Computed values

According to r2SCAN+rVV10, CuBeGaSe3 (P21, monoclinic) has a V/N of 20.0 Å³ per atom. At the r2SCAN level, Dy2Ru2Sn (C2/c) shows a heat of formation of -0.56 eV per atom.